First-principles data

Nb2Co (space group Fmmm)
functional: DFT (PBEsol)
V/N: 15.0 A^3/atom

BaNiZnCl6 (space group P312)
functional: hybrid DFT (HSE06)
VRH shear modulus G: 13.62 GPa
isotropic Young's modulus in the Voigt–Reuss–Hill (VRH) scheme: 36.31 GPa
elastic stiffness constant C11: 61.89 GPa
elastic stiffness constant C12: 30.23 GPa
elastic stiffness constant C13: 25.67 GPa
elastic stiffness constant C33: 45.06 GPa

SnSi3Ge6 (space group Cm, monoclinic)
functional: DFT (PBEsol)
VRH shear modulus G: 49.08 GPa
isotropic Young's modulus in the Voigt–Reuss–Hill (VRH) scheme: 119.6 GPa
max. Γ phonon freq. (computed cell): 392.2 cm-1
formation energy referenced to the Imm2 phases of SnGe9 and SnSi9: 14.29 meV atom⁻¹
ν_VRH: 0.219
empirical-model Hv: 7.411 GPa

Y4S2TeSeH4 (space group C2/m, monoclinic)
functional: MN15-L
m_h* (harmonic average over directions): 0.597 m0